Calculated properties

When orthorhombic Ba2 O5 W1 (space group Pnma) is calculated with DFT-PBEsol, the static k value is 80.4. When orthorhombic As1 N3 Nb2 Ta2 (space group Pmm2) (biaxial ε∥ = +0.8%, (001) plane) is calculated with DFT (r2SCAN), the theoretical smallest direct gap is 0.441 eV. When rhombohedral BaBiO3 (sheared by +3.38% between the [1-100] and [0001] axes) is calculated with PET-OMAD-S (machine-learned potential) (remark: doubtful: the cells may differ in a second way, such as a distortion that only some of them made, so their differences needn't come from the stated change), the lowest optical phonon frequency at Γ (imaginary shown as negative) is 51.27 cm⁻¹. We ran HISS on trigonal S5 Se1 Sn2 V1 (space group P3m1) and found that its theoretical bandgap energy is 0.00 eV. We ran DFT-PBEsol on trigonal Al3 As1 Sb2 (space group P3m1) and found that its mh* (harmonic average over directions) is 0.183 mₑ, its modulus of rigidity (Hill average) is 31.67 GPa, its Young's modulus (Voigt–Reuss–Hill average) is 80.44 GPa, its elastic stiffness constant C11 is 105.3 GPa and its elastic stiffness constant C12 is 36.59 GPa. When orthorhombic Cl2 Li1 Tl1 (space group Cmcm) is calculated with hybrid DFT (HSE06), the theoretical bandgap energy is 4.22 eV. We ran optB86b-vdW on tetragonal Li3 Nb1 O4 (space group I-42m) and found that its theoretical bandgap energy is 5.28 eV. We ran DFT-PBEsol on cubic La2 Mg1 Sr1 (space group Fm-3m) and found that its elastic stiffness constant C44 is 28.56 GPa, its Drude plasma energy ħω_p averaged over directions is 3.014 eV, its product of resistivity and electron mean free path, averaged over directions is 19.89 10⁻¹⁶ Ω m² and its Poisson's ratio νH in the Hill approximation is 0.300. We ran GAM on hexagonal Ga1 K1 Si1 (space group P-6m2) and found that its formation energy from the elements is 0.00 eV atom⁻¹. We ran PET-MAD-S 1.6+D3(BJ) (machine-learned potential) on rhombohedral Br1 Cl2 La1 (space group R-3m) and found that its lowest optical phonon frequency at Γ (imaginary shown as negative) is 43.25 cm⁻¹. We ran DFT (r2SCAN) on trigonal Co1 Ni1 P4 W2 (space group P-3m1) and found that its formation energy from the elements is -0.51 eV atom⁻¹. We ran MACE-MPA-0 (machine-learned potential) on rhombohedral P2 Rb4 Zn1 (space group R-3m) and found that its V/N is 39.0 Å³/atom. We ran rev-vdW-DF2 on rhombohedral Pd3 Se5 Te1 (space group R3) and found that its theoretical bandgap energy is 0.00 eV. When monoclinic In4 S2 Se1 Te1 (space group Cm) is calculated with HSE06+D3(BJ), the bulk modulus B0 is 31 GPa. When rhombohedral Cd1 Hg3 S5 Zn1 (space group R3m) is calculated with DFT (r2SCAN), the electron effective mass is 0.06 mₑ. We ran DFT (r2SCAN) on orthorhombic Ba2 Co1 Fe1 Mn2 P4 (space group C222) (at 9 gigapascals) and found that its d_max from Co to its first coordination shell is 2.178 Å and its (V − V0)/V0 is -7.896 %.